| Formula | Symmetry | System | Functional | Remark | γ_surf [J m-2] |
|---|---|---|---|---|---|
| In3Ga2P5 | C2 | (100) surface, 4.5 Å film | r2SCAN | - | 1.2 |
| Ir2Si | Pnma | (010) surface, 6.0 Å film | PBEsol | - | 2.5 |
| Ti7Rh(100) slab | #71 | 7.7 Å thick layer | vdW-DF3-opt2 | doubtful: it includes the strain energy of another functional's geometry | 2.2 |
| RuSeTe(001) slab | #198 | 6.2 Å thick layer | MS0 | doubtful: it includes the strain energy of another functional's geometry | 1.0 |
| Fe2Co2Ni(110) slab | #107 | 3.5 Å thick layer | PET-OMat-S (machine-learned potential) | - | 2.4 |
| Sr2SnS3 | C2/c | (001) surface, 15.9 Å film | PET-OMat-S (machine-learned potential) | - | 0.4 |
| Y8InSe4(101) slab | #87 | 7.5 Å thick layer | PET-OMat-S (machine-learned potential) | - | 0.8 |
| NaPSe3 | C2/m | (110) surface, 12.0 Å film | r2SCAN | - | 0.1 |
| YbPtGe(001) slab | #62 | 11.2 Å thick layer | HSE06 | doubtful: it includes the strain energy of another functional's geometry | 1.2 |
| Cd5Se3Te2 | R3m | (010) surface, 4.4 Å film | AM05 | doubtful: it includes the strain energy of another functional's geometry | 0.2 |
| Nb6VPt | I4/mmm | (100) surface, 6.8 Å film | HSE06 | doubtful: it includes the strain energy of another functional's geometry | 2.5 |
| Sc2NO(110) slab | #15 | 9.5 Å thick layer | LDA | doubtful: it includes the strain energy of another functional's geometry | 2.4 |